With DFT (PBEsol), we obtain for Au12Sn3Sb (Fmm2) (remark: doubtful: it relaxed to a cell whose proportions differ from the given one's by over 8%) an enthalpy of formation of -0.05 eV/atom.